1. Sr2Sc2O5 (space group #51), spin polarisation off: r2SCAN mass density 4.41 g/cm³, cohesive energy Ec 6.28 eV atom⁻¹